[r2SCAN] amorphous InGaZnO4 generated with a cooling rate of 3 K/ps, O atom (bonded to 1 In and 3 Ga; 3.70 Å from the defect) at interstitial H (charge -1; as H on metal; nearest metals Ga at 1.7 Å, Zn at 1.8 Å, Ga at 2.5 Å, In at 2.9 Å and In at 3.2 Å) (remark: not checked against measurements; a learned potential made the glass; usually not the lowest form at this charge; without the cell's charged background, about 0.2 eV higher per unit of positive charge; with the core hole its sign may differ): initial-state O 1s binding-energy shift (relative to its element's mean in the defect-free film) = 0.07 eV, initial-state O 1s binding-energy shift (relative to the same atom without the defect) = -0.25 eV